{"formula": "V_P near the interface of an Al2O3 layer on the In-terminated InP(001) surface", "case": "8.0 Å deep in InP, measured from interface 1 (upper cation-terminated (001) face of InP against Al2O3), 4 In neighbours", "xc": "hybrid DFT (HSE06)", "remark": "one site in one model; this method missed its lab check", "trap energy E_T − E_V for the +1/-1 transition, with respect to the InP valence band [eV]": 1.05, "(+1/-1) charge transition level below the CBM of InP [eV]": 0.27, "trap energy E_T − E_V for the +1/-1 transition, with respect to the a-Al2O3 valence band [eV]": 2.84, "thermodynamic transition level (+1/-1), energy below the conduction band minimum of amorphous Al2O3 [eV]": 2.60}